crystal & space group & theory & reflectance at 58.4 nm by TDDFT [%] & reflectance at 30.4 nm by TDDFT [%] & depth of absorption at 58.4 nm by TDDFT [nm] & depth of absorption at 30.4 nm by TDDFT [nm] \\
\hline
Sr2MnMoO6 & I4/mmm & r²SCAN & 6.76 & 1.73 & 8.3 & 11.5 \\